Simulation summary

formula; system; functional; remark; electric quadrupole coupling constant C_Q of the O-17 nucleus [MHz]; quadrupolar asymmetry parameter ηQ
reduced-density amorphous InGaZnO4 (ρ = 5.24 g cm⁻³); O atom (bonded to 2 Ga and 1 Zn at 1.86 to 1.97 Å), defect-free, quenched sample 1; DFT-r2SCAN; "such values missed their lab check; a learned potential made the glass"; 5.25; 0.63